Simulation summary

r2SCAN predicts that BaCa3Sr2 [P4/mmm] (-2% biaxial strain in the (100) plane) has an average volume per atom of 51.1 Å³/atom.